formula	case	functional	remark	reaction enthalpy at 298 K [eV]
reaction Rh(acac)(CO)2(g) + 1/2 H2(g) → Rh(s) + CH3CCH(g) + CH2CO(g) + 2 CO(g) + H2O(g)	acac: acetylacetonate	CCSD(T) with measured sublimation enthalpies	-	3.28
the reaction Ru(cymene)(chd)(g) + 43 O3(g) → Ru(s) + 16 CO2(g) + 43 O2(g) + 11 H2O(g)	chd: 1,3-cyclohexadiene, cymene: p-cymene	ωB97M-V with measured sublimation enthalpies	this method missed its lab check	-173.93
the reaction Ir(CH2CHCHCH2)Cp(g) + 1/4 N2H4(g) → Ir(s) + CpH(g) + CH2CHCHCH2(g) + 1/4 N2(g)	-	ωB97M-V with measured sublimation enthalpies	this method missed its lab check	-0.44
reaction AlH3(N(CH3)3)(g) + MoO2I2(g) → Mo(s) + 1/2 AlI3(g) + 1/2 AlI(g) + HCN(g) + 2 CO(g) + 11/2 H2(g)	-	CCSD(T) with measured sublimation enthalpies	-	2.81